DFT results

HISS gives a Si dangling bond (backed by one Ge, one O and one Si) near the interface of HfO2/SiO2 on Si0.5Ge0.5(001) strained to Si (0.4 Å into the Si0.5Ge0.5 from interface 4, the lower (001) face of Si0.5Ge0.5 against SiO2, total charge -1, reaction: Si-H + H in a bond of the channel → bare Si + H2) (remark: one path at one site in one model; the bonds that change differ from those named; the same calculation in HSE06 missed its lab check) a forward barrier of 1.76 eV, a reverse barrier of 0.73 eV and a reaction energy (final less initial state) of 1.03 eV.
HSE06 predicts that a Ga dangling bond back-bonded to three As atoms near the Al2O3/In0.5Ga0.5As(110) interface (1.2 Å into the In0.5Ga0.5As from interface 1, the upper (110) face of In0.5Ga0.5As against Al2O3, total charge 0, reaction: Ga-H → bare Ga + H in a nearby bond) (remark: one path at one site in one model; the bonds that change differ from those named; an end point may not be fully relaxed; not checked against measurements) has a forward barrier of 1.54 eV, a reverse barrier of 0.48 eV and a reaction energy (final less initial state) of 1.06 eV.
HISS gives a Ge dangling bond (backed by three Ge) near the interface of GeO2 on Ge(001) (0.9 Å into the Ge from interface 1, total charge 0, reaction: Ge-H → bare Ge + H on a nearby anion) (remark: one path at one site in one model; not checked against measurements) a forward barrier of 0.87 eV, a reverse barrier of 0.27 eV and a reaction energy (final less initial state) of 0.59 eV.
HSE06 gives SiO2/Si(001) interface with a nearby oxygen vacancy (5.9 Å into the amorphous SiO2 from interface 1, total charge +1, reaction: Si-H-Si → Si-Si + H on a nearby anion) (remark: one path at one site in one model; not checked against measurements) a forward barrier of 2.19 eV, a reverse barrier of 1.80 eV and a reaction energy (final less initial state) of 0.38 eV.
RPBE gives a Si dangling bond (backed by three Si) near the interface of HfSiO4 on Si(001) (0.5 Å into the Si from interface 2, the lower (001) face of Si against HfSiO4, total charge 0, reaction: Si-Cl + H2O → Si-OH + HCl) (remark: one path at one site in one model; more than one step, with one saddle converged; not checked against measurements) a forward barrier of 1.29 eV.
HISS gives an O_3≡Si• defect near the interface of SiO2 on the polar faces of 4H-SiC (4.6 Å into the amorphous SiO2 from interface 1, the Si face, (0001), of 4H-SiC against SiO2, total charge 0, reaction: Si-H + H2S → Si-SH + H2) (remark: one path at one site in one model; an end point may not be fully relaxed; not checked against measurements) a forward barrier of 2.25 eV.
HSE06 predicts that an unsaturated Ge bond with Ge_2Si back-bonds near the SiO2/Si0.25Ge0.75(001) interface, Si0.25Ge0.75 being strain-free (0.5 Å into the Si0.25Ge0.75 from interface 2, total charge 0, reaction: Ge• + HF → Ge-F + H) (remark: one path at one site in one model; the released atom ends up bonded, not free; not checked against measurements) has a forward barrier of 1.27 eV, a reverse barrier of 1.37 eV and a reaction energy (final less initial state) of -0.10 eV.
r2SCAN gives the •Si≡Si3 defect near the HfO2/Si(001) interface (0.6 Å into the Si from interface 1, the upper (001) face of Si against HfO2, total charge 0, reaction: Si-H + HF → Si-F + H2) (remark: one path at one site in one model; not checked against measurements) a forward barrier of 1.22 eV, a reverse barrier of 1.64 eV and a reaction energy (final less initial state) of -0.42 eV.
r2SCAN gives the •Ge≡Ge3 defect near the Al2O3/Ge(001) interface (0.6 Å into the Ge from interface 2, the lower (001) face of Ge against Al2O3, total charge 0, reaction: among the atoms of Ge• + HCl, a step that breaks O-Al, Al-Cl, O-H and Al-Cl and forms Ge-Cl, Ge-H and Al-O) (remark: one path at one site in one model; a more direct path may be much lower; more than one step, with one saddle converged; not checked against measurements) a forward barrier of 2.81 eV and a reverse barrier of 0.79 eV.
r2SCAN gives near-interface V_O, SiO2 on Si-strained Si0.75Ge0.25(001) (5.7 Å into the amorphous SiO2 from interface 1, total charge 0, reaction: Si-Si + HCl → Si-Cl + H-Si) (remark: one path at one site in one model; an end point may not be fully relaxed; may include a change elsewhere in the stack; more than one step, with one saddle converged; the reactants have a lower arrangement; not checked against measurements) a forward barrier of 1.31 eV.
HISS predicts that an Si2=N• dangling bond near the Si3N4/polar Al0.25Ga0.75N interfaces (4.8 Å into the amorphous Si3N4 from interface 2, the N face, (000-1), of Al0.25Ga0.75N against Si3N4, total charge 0, reaction: N-H → bare N + H on a nearby anion) (remark: one path at one site in one model; not checked against measurements) has a forward barrier of 0.28 eV, a reverse barrier of 0.49 eV and a reaction energy (final less initial state) of -0.21 eV.
r2SCAN gives near-interface V_O, SiO2 on Si-strained Si0.5Ge0.5(001) (5.7 Å into the amorphous SiO2 from interface 1, total charge 0, reaction: Si-Si + a free H atom → Si• + H-Si, or a bridge of H) (remark: one path at one site in one model; the start is hardly a minimum; not checked against measurements) a forward barrier of 0.00 eV and a reaction energy (final less initial state) of -1.70 eV.